Task: estimate the DFT (PBEsol) result for PbSiO4 (Cmmm) (remark: doubtful: the gap is so narrow that the bands may be crossed or inverted).
Answer: computed Eg (direct) 0.016 eV